First-principles data

LaRh2Al9 (space group P6/mmm) by r2SCAN => V/N 18.4 A^3/atom
Ni6In2AlSn3 (space group Pmm2) by r2SCAN => mean Bader atomic volume of nickel 13.8 Å3, mean Bader atomic volume of indium 19.1 Å3, mean Bader atomic volume of aluminum 10.2 Å3, mean Bader atomic volume of tin 21.9 Å3
La3Ni2Si4 (space group C2/m) by r2SCAN => La 5d orbital occupancy per atom 2.2, centroid of the occupied La 5d PDOS (E_F = 0) -2.27 eV, La 4f orbital occupancy per atom 0.2, centroid of the occupied La 4f PDOS (E_F = 0) -1.58 eV, Ni 3d orbital occupancy per atom 8.9, centroid of the occupied Ni 3d PDOS (E_F = 0) -1.82 eV
ZrTiCu2Sn4 (space group P4mm) by r2SCAN => Ti quadrupolar coupling constant C_Q (absolute value) 11.1 MHz, highest-frequency Ti NQR line 2.38 MHz, electric field gradient V_zz at Cu 0.27 ×10²¹ V/m², asymmetry parameter of the electric field gradient at Cu 0.14, Cu quadrupolar coupling constant C_Q (absolute value) 1.46 MHz, highest-frequency Cu NQR line 0.731 MHz